| compound | space group | system | method | remark | result |
|---|---|---|---|---|---|
| ZrV2N3 | P4/mmm, no. 123 | fixed ZrTi2N3 cell | r²SCAN+rVV10 | - | D(E) averaged from about 0.4 eV below to about 0.4 eV above E_F 0.582 states/eV per atom; near-E_F spin polarization 59.64 %; highest spin magnetic moment among all atomic sites 1.714 Bohr magnetons |
| Ta4C3O | Pm-3m, no. 221 | - | DFT-r2SCAN | - | D(E) averaged from about 0.4 eV below to about 0.4 eV above E_F 0.377 states/eV per atom |
| Sc3Co6In2Ga | C2/m | - | BEEF-vdW | - | D(E) averaged from about 0.4 eV below to about 0.4 eV above E_F 0.545 states/eV per atom |
| InBiS2 | C2/m | - | DFT-PBEsol | - | D(E) averaged from about 0.4 eV below to about 0.4 eV above E_F 0.142 states/eV per atom |
| BaMgAu2Zn2 | C2/m, no. 12 | - | DFT-PBEsol | - | D(E) averaged from about 0.4 eV below to about 0.4 eV above E_F 0.449 states/eV per atom |
| Zr3Ti3AgIn | R3, no. 146 | - | DFT (LDA) | - | D(E) averaged from about 0.4 eV below to about 0.4 eV above E_F 1.049 states/eV per atom |
| Nb3Al | P4/mmm | - | DFT-PBEsol | - | D(E) averaged from about 0.4 eV below to about 0.4 eV above E_F 0.703 states/eV per atom; largest normal-mode wavenumber at the simulation cell's Brillouin-zone center 315.1 cm^-1 |
| Ta10NiIr | P-1, no. 2 | - | optB86b-vdW | - | D(E) averaged from about 0.4 eV below to about 0.4 eV above E_F 0.766 states/eV per atom |
| In6AsP2Sb3 | C2/m, no. 12 | - | DFT-PBEsol | - | D(E) averaged from about 0.4 eV below to about 0.4 eV above E_F 0.460 states/eV per atom; largest normal-mode wavenumber at the simulation cell's Brillouin-zone center 232.4 cm^-1; energy relative to the composition-weighted average of In2AsSb and In2PSb in their R-3m forms 1.025 meV atom⁻¹ |
| Mo3AlCN | P-3m1, no. 164 | fixed Ti3AlCN cell | DFT-HSE06 | - | D(E) averaged from about 0.4 eV below to about 0.4 eV above E_F 0.612 states/eV per atom |
| Fe2CoGe | P4/mmm, no. 123 | - | DFT-PBEsol | - | D(E) averaged from about 0.4 eV below to about 0.4 eV above E_F 0.977 states/eV per atom; near-E_F spin polarization -48.70 %; largest normal-mode wavenumber at the simulation cell's Brillouin-zone center 304.4 cm^-1; highest spin magnetic moment among all atomic sites 2.240 Bohr magnetons |
| Ag4CuAu3P4 | I-42m, no. 121 | - | DFT-HSE06 | - | D(E) averaged from about 0.4 eV below to about 0.4 eV above E_F 0.296 states/eV per atom |
| PtPdNi4 | F-43m, no. 216 | - | DFT-r2SCAN | - | D(E) averaged from about 0.4 eV below to about 0.4 eV above E_F 1.346 states/eV per atom; near-E_F spin polarization -75.59 %; highest spin magnetic moment among all atomic sites 0.796 Bohr magnetons |
| BaPtSnGe2 | Fmm2, no. 42 | - | HSE12s+SOC | doubtful: the average over energy may be far from the value at the Fermi level itself, and can even change the other way | D(E) averaged from about 0.4 eV below to about 0.4 eV above E_F 0.301 states/eV per atom |
| CdCrSn | P4/nmm | - | DFT-HSE06 | - | D(E) averaged from about 0.4 eV below to about 0.4 eV above E_F 0.372 states/eV per atom; highest spin magnetic moment among all atomic sites 4.046 Bohr magnetons |
| CaYIr2Rh2 | Imm2, no. 44 | - | WC | - | D(E) averaged from about 0.4 eV below to about 0.4 eV above E_F 0.796 states/eV per atom |